Computed values

With revPBE, we obtain for Au3Cd2(001) (space group C2/m, No. 12) (thickness t = 9.5 Å) (remark: doubtful: it includes the strain energy of another functional's geometry) a specific surface energy of 0.71 J/m².
Calculations on the (0001) surface of CoTiO3 (space group R-3) (18.4 Å film) with rigid-ion Morse (force field) yield a specific surface energy of 0.98 J/m².
With MACE-MPA-0 (machine-learned potential), we obtain for the (110) surface of SiO2 (space group I-4) (6.3 Å film) (remark: doubtful) a specific surface energy of 1.59 J/m². Experimentally, SiO2 (phase not stated) has a mean surface energy of 0.287 J/m² (surface free energy in vacuo).
With DFT (PBE), we obtain for LiCoO2(110) (space group P4/mmm, No. 123) (thickness t = 8.3 Å) a specific surface energy of 0.23 J/m².
Calculations on PdZnAl(110) (space group F-43m, No. 216) (thickness t = 6.2 Å) with DFT (PBEsol) yield a specific surface energy of 1.18 J/m².
With DFT (PBEsol), we obtain for ordered Ga0.6Al0.4Sb(100) (space group Imm2, No. 44) (thickness t = 4.3 Å) a specific surface energy of 0.51 J/m².
With PET-OMat-S (machine-learned potential), we obtain for ordered Hf0.5Zr0.5O2(001) (space group P21/c, No. 14) (thickness t = 8.0 Å) a specific surface energy of 1.36 J/m².
With WC, we obtain for the (110) surface of CoNi2Cu (space group Pmm2) (4.0 Å film) (remark: doubtful: it includes the strain energy of another functional's geometry) a specific surface energy of 2.41 J/m².
With DFT (PBE), we obtain for B2 MgAu(110) (thickness t = 9.3 Å) a specific surface energy of 0.81 J/m².
With DFT (PBEsol), we obtain for V2MnFe(110) (space group P4/mmm, No. 123) (thickness t = 6.0 Å) (remark: doubtful) a specific surface energy of 3.08 J/m².
Calculations on the (10-10) surface of hcp Ru (space group P63/mmc) (9.3 Å film) with DFT (PBEsol) (remark: doubtful: it includes the strain energy of another functional's geometry) yield a specific surface energy of 3.41 J/m².
Calculations on BaThTe4(110) (space group C2/m, No. 12) (thickness t = 17.1 Å) with r²SCAN+D4 (remark: doubtful: it includes the strain energy of another functional's geometry) yield a specific surface energy of 0.69 J/m².
With SevenNet-0 (machine-learned potential), we obtain for Na3Ag2F5(010) (space group Immm, No. 71) (thickness t = 7.3 Å) a specific surface energy of 0.25 J/m².
With PET-OMat-S (machine-learned potential), we obtain for the (100) surface of RuCuAl4 (space group P4/nmm) (6.2 Å film) a specific surface energy of 1.28 J/m².
Calculations on Ga2Ge2O7(001) (space group C2/c, No. 15) (thickness t = 9.3 Å) with DFT (PBE) yield a specific surface energy of 0.82 J/m².
Calculations on α-SnS(010) (thickness t = 8.1 Å) with DFT (PBEsol) yield a specific surface energy of 0.42 J/m².